compound	symmetry	theory	remark	result
Bi5Ti2O12	C2/m	HSE06	-	theoretical band gap Eg 0.5 eV
TbPd2Ga	Pnma	r²SCAN	-	volume-normalised absorption cross-section of a small spherical particle in water over 400–700 nm 17 μm²/μm³; volume-normalised absorption cross-section of a small spherical particle in water over 700–1350 nm 5.6 μm²/μm³
As2 Ca1 Cr1 O7	P21/c	HSE06	-	size of the largest magnetic moment inside any chromium atomic sphere 3.11 Bohr magnetons
TmIrGe	Pnma	r²SCAN	metallic, and in good metals electrons carry most of the heat	B/G 2.06; longitudinal elastic wave velocity (vl) 4.37 km/s; transverse sound velocity 2.37 km/s; Debye-averaged speed of sound 2.64 km/s; characteristic Debye temperature Θ 300 K; minimum lattice thermal conductivity κ_min 0.74 W m-1 K-1
Hg1 O8 Rb2 Zr3	R3m	r²SCAN	-	VB1–VB2 splitting 0.00 eV
O8 P2 Pu1 Ra1	C2/c	r2SCAN+U	-	EFG Vzz (Ra) -16.9 ×10²¹ V/m²; radium electric field gradient (EFG) asymmetry parameter 0.76; EFG Vzz (P) -0.70 ×10²¹ V/m²; phosphorus electric field gradient (EFG) asymmetry parameter 0.89
As2 Pd1 S3 Sc6	C2/m	r²SCAN	-	volume-normalised absorption cross-section of a small spherical particle in water over 400–700 nm 19 μm²/μm³; volume-normalised absorption cross-section of a small spherical particle in water over 700–1350 nm 11 μm²/μm³
La5GaTe4	I4/m	r2SCAN+rVV10	metallic, and in good metals electrons carry most of the heat	B/G 1.89; longitudinal elastic wave velocity (vl) 3.92 km/s; transverse sound velocity 2.18 km/s; Debye-averaged speed of sound 2.43 km/s; characteristic Debye temperature Θ 225 K; minimum lattice thermal conductivity κ_min 0.44 W m-1 K-1
Co1 O6 W1 Zn2	R3	r2SCAN+U shifted to the HSE06 gap	-	long-wavelength limit of the optical refractive index n∞ 2.24; ion-clamped dielectric constant 5.04; n at 589 nm 2.34; optical birefringence (λ → ∞) 0.043; birefringence Δn at 589 nm 0.052; V-number 16
Al1 Ba1 In1	Pnma	r²SCAN	-	density of states at the Fermi energy 0.14 per eV per atom
Pd8 Sr1 Zn4	I4/mmm	r²SCAN	-	dNN(Pd–Zn) 2.58 Å; dNN(Sr–Pd) 3.05 Å
Rb3Ce3YS8	R-3m	r2SCAN+rVV10	-	cerium site moment 0.71 Bohr magnetons
Al1 Mn1 Rh2	P4/mmm	r²SCAN	-	magnetization 0.94 T; Fermi-level spin polarization 39 %
B1 O3 Y1	Ama2	r2SCAN shifted to the HSE06 gap	-	long-wavelength limit of the optical refractive index n∞ 1.75; ion-clamped dielectric constant 3.07; n at 589 nm 1.77; optical birefringence (λ → ∞) 0.086; birefringence Δn at 589 nm 0.090; V-number 60
Co3 Fe1 Ga2	P4/mmm	r²SCAN	-	ε2^inter(0.5 eV) 26; ε2^inter(0.75 eV) 14; ε2^inter(1 eV) 13; ε2^inter(1.25 eV) 22; ε2^inter(1.5 eV) 21; ε2^inter(2 eV) 27
Ni5 P3 Sr1	Cmcm	r²SCAN	-	ε2^inter(0.5 eV) 61; ε2^inter(0.75 eV) 36; ε2^inter(1 eV) 31; ε2^inter(1.25 eV) 27; ε2^inter(1.5 eV) 24; ε2^inter(2 eV) 18